First-principles data

## TlI, 2D slab, +4.5% biaxial strain in its plane
DFT-PBEsol results
electron affinity: 2.79 eV

## SnTiS₄ (P-3m1, trigonal), at 3 GPa
LDA (VWN) results
calculated band gap: 0.00 eV